compound; system; method; remark; initial-state contribution to the Zn 1s binding energy shift from the average over Zn atoms in the defect-free film [eV]; Zn 1s BE shift (initial state only, same atom, defective minus pristine) [eV]
amorphous Ga-Zn mixed oxide with a molar Ga-to-Zn ratio of 1:5; "Zn atom (bonded to 4 O; 3.34 Å from the defect) at interstitial H (charge -1; as H on metal; nearest metals Zn at 1.7 Å, Zn at 2.0 Å, Zn at 2.4 Å, Zn at 2.5 Å and Zn at 2.9 Å)"; r2SCAN; "not checked against measurements; a learned potential made the glass; usually not the lowest form at this charge; without the cell's charged background, about 0.2 eV higher per unit of positive charge; with the core hole its sign may differ"; 0.05; 0.04
amorphous multicomponent oxide with In, Ga and Zn cations in a mole ratio of 1:1:4; "Zn atom (bonded to 4 O; 3.92 Å from the defect) at interstitial H (charge -1; as H on metal; nearest metals Zn at 1.6 Å, Zn at 1.7 Å, In at 2.9 Å, In at 2.9 Å and Zn at 3.0 Å)"; r2SCAN; "not checked against measurements; a learned potential made the glass; usually not the lowest form at this charge; without the cell's charged background, about 0.2 eV higher per unit of positive charge; with the core hole its sign may differ"; 0.01; 0.07
amorphous Ga-Zn mixed oxide with a molar Ga-to-Zn ratio of 1:2; "Zn atom (bonded to 4 O; 2.55 Å from the defect) at interstitial H (charge +1; as a hydroxyl; nearest metals Zn at 2.3 Å, Zn at 2.4 Å, Ga at 2.5 Å, Zn at 2.5 Å and Zn at 2.5 Å)"; r2SCAN; "not checked against measurements; a learned potential made the glass; without the cell's charged background, about 0.2 eV higher per unit of positive charge; with the core hole its sign may differ"; 0.45; 0.25
amorphous In-Zn oxide (In:Zn = 5:1); "Zn atom (bonded to 4 O; 2.36 Å from the defect) at interstitial H (charge +1; as a hydroxyl; nearest metals Zn at 2.4 Å, In at 2.6 Å, In at 2.7 Å, In at 3.0 Å and In at 3.1 Å)"; r2SCAN; "not checked against measurements; a learned potential made the glass; without the cell's charged background, about 0.2 eV higher per unit of positive charge; with the core hole its sign may differ"; -0.14; 0.02